First-principles data

| formula | space group | system | functional | remark | semilocal ionisation energy [eV] | semilocal electron affinity [eV] |
|---|---|---|---|---|---|---|
| rhombohedral GaGeH3CO3 | R-3 | (0001) face | r2SCAN+rVV10 | - | 6.15 | 1.80 |
| Li2ZnSnS4 | I-4 | (100) surface, against: ZnS | r2SCAN+rVV10 | a learned potential puts a cut that couldn't be used 0.12 J/m² lower | 7.13 | 4.46 |
| monoclinic Pb2UO5 | C2/c | (100) face, against: water | r2SCAN+rVV10 | - | 5.61 | 3.88 |
| tetragonal Ho2O2Te | I4/mmm | (001) face, against: TiO2 | r2SCAN+rVV10 | 4f levels left out | 6.22 | 4.87 |
| monoclinic AlWO4 | C2/m | (20-1) face, against: TiO2 | r2SCAN+rVV10 | - | 6.98 | 5.57 |
| trigonal BaIn2SiS6 | P3_1 | (11-20) face, against: water | r2SCAN+rVV10 | from the mean of two faces 0.3 eV apart | 6.10 | 3.35 |
| orthorhombic InBrCl2 | Fddd | (111) face, against: GaN | r2SCAN+rVV10 | - | 8.29 | 4.76 |
| ScAlTeO6 | P42nm | (110) surface | r2SCAN+rVV10 | - | 8.11 | 4.94 |